{"formula": "HfO2", "sg": "Pca21", "case": "La on Hf's site, charge +2, spin 3/2, about C1 symmetry, nucleus: Hf with 7 O at 2.01 to 2.21 Å, 2.19 Å from the atom with the most spin", "xc": "r2SCAN on HSE06 geometries", "remark": "a lower, rearranged state exists; the ground state is unsure; the defect's images may have set the spin's place; the electron may be partly the host's own; the isotropic part lacks core polarization", "isotropic ¹⁷⁷Hf hyperfine coupling a [MHz]": -9.87, "axial ¹⁷⁷Hf hyperfine coupling b (A∥ = a + 2b) [MHz]": -0.22}
{"formula": "ordered Hf0.5Zr0.5O2", "sg": "No. 7", "case": "vacancy–nitrogen complex (V_O–N_O), polar orthorhombic phase, Hf and Zr in alternate (001) planes, charge 0, spin 1/2, on the O site with 1 Hf and 2 Zr at a mean 2.11 Å and the O site with 2 Hf and 2 Zr at a mean 2.19 Å, about C1 symmetry, nucleus: Hf with 6 O at 2.06 to 2.27 Å and 1 N at 2.15 Å, 6.39 Å from the atom with the most spin", "xc": "PBEsol on HSE06 geometries", "remark": "the isotropic part lacks core polarization", "isotropic ¹⁷⁷Hf hyperfine coupling a [MHz]": 27.5, "axial ¹⁷⁷Hf hyperfine coupling b (A∥ = a + 2b) [MHz]": 0.93}